Calculations on Au₇Ca₂Ga (P-4m2) with r2SCAN yield a DOS at E_F with SOC of 0.29 per eV per atom.
With r2SCAN+rVV10, we obtain for C₁₄H₁₆O (P-1) a volume of 8.2 Å³ per atom.
Calculations on Au₂BaGa₂Mg₂ (R-3m) with r2SCAN yield an unscreened intraband plasma energy of 4.78 eV, a minimum unscreened plasma energy over polarizations of 2.35 eV, a lowest plasmon energy of 10.06 eV, a −ε′/ε″ (633 nm) of 0.36, a solar absorptance α_s (opaque) of 40 % and a daylight transmission at 10 nm thickness of 38 %.
With r2SCAN, we obtain for MoZn₁₃ (C2/m) an unscreened intraband plasma energy of 3.64 eV, a minimum unscreened plasma energy over polarizations of 3.06 eV, a lowest plasmon energy of 13.62 eV, a solar absorptance α_s (opaque) of 39 %, a daylight transmission at 10 nm thickness of 14 % and a width of the hyperbolic region of 0.00 eV.
With r2SCAN, we obtain for Mn₄SeTe₃ (P-6m2) a volume of 23.3 Å³ per atom.
With r2SCAN+U+rVV10, we obtain for F₂InV (R-3m) a 450 nm reflectance of 66 %, a 550 nm reflectance of 67 %, a 633 nm reflectance of 67 % and a 650 nm reflectance of 67 %.
With r2SCAN, we obtain for Cr₄IrMo (F-43m) a Re(ε) at 633 nm of -6.1 and an Im(ε) at 633 nm of 49.
With r2SCAN, we obtain for AuCaP (P6₃/mmc) a D(E_F) of 0.053 per eV per atom.
Calculations on Al₂MoSc (Immm) with r2SCAN yield a color coordinate L* of 79, a color coordinate a* of 0.00, a b* (CIELAB color) of 2 and a C*_ab of 2.
With HSE06, we obtain for Rb2SrMnF6 (Fm-3m) a max abs(m) in Mn atomic spheres of 4.27 Bohr magnetons.
Calculations on In₄PdTi₃ (P4/mmm) with r2SCAN yield a 3d orbital population per Ti atom (occupied states) of 2.9, a DOS-weighted average of E − E_F over occupied Ti 3d states of -1.22 eV, a 4d orbital population per Pd atom (occupied states) of 9.4, a DOS-weighted average of E − E_F over occupied Pd 4d states of -3.20 eV, a 5s orbital population per In atom (occupied states) of 1.1 and a DOS-weighted average of E − E_F over occupied In 5s states of -6.32 eV.
Calculations on Cd₂K₃O₆Sb (C2/m) with r2SCAN + spin-orbit coupling yield a spin splitting of the valence band of 0.00 meV, a valence-band spin-splitting coefficient α of 0.00 eV Å, a conduction-band spin splitting Δ_c of 0.00 meV and a conduction-band spin-splitting constant α of 0.00 eV Å.
With r2SCAN+U, we obtain for LiFeP3O9 (P212121) a 3d orbital population per Fe atom (occupied states) of 6.1, an occupied Fe 3d band centre relative to the VBM of -3.26 eV, a 3p orbital population per P atom (occupied states) of 1.0, an occupied P 3p band centre relative to the VBM of -7.49 eV, a 2p orbital population per O atom (occupied states) of 4.9 and an occupied O 2p band centre relative to the VBM of -5.13 eV.
Calculations on Mn₂O₈SnSr₂ (C2/m) with HSE06 yield a theoretical minimum direct band gap of 3.40 eV and a theoretical band gap including spin-orbit coupling of 3.33 eV.
Calculations on ZnScInTe3 (P21/m) with r2SCAN+rVV10 yield an average net Bader charge per Zn atom of 0.52 e, an average net Bader charge per Sc atom of 1.68 e, an average net Bader charge per In atom of 0.58 e and an average net Bader charge per Te atom of -0.93 e.
Calculations on Ag2MgCl5 (C2/m) with r2SCAN+rVV10 yield an Ag-4d N(E_F) per eV per Ag atom of 0.52 and a Cl-3p N(E_F) per eV per Cl atom of 0.31.